Crystal	Symmetry	Functional	Inverse range of the screening [Å⁻¹]
Rb2SrHfO4	P2/c	a fit to the RPA's screening (on r2SCAN's bands)	1.39